Simulation summary

Compound, Symmetry, Case, Theory, Result
hexagonal CeV2, No. 191, -, HSE12s, computed band-gap energy 0.0 eV
Ni2Cu5, C2/c, -, r²SCAN, density of states N(E) averaged over approximately EF ± 0.4 eV 0.685 states/eV per atom
trigonal RbLiPbF6, No. 149, cell parameters taken from RbLiGeF6, PBEsol, conduction-band effective mass 0.99 m_0
monoclinic Sr4SbNBr2, No. 11, -, r²SCAN, directional harmonic mean hole mass ⟨1/mh*⟩⁻¹ 0.487 m_0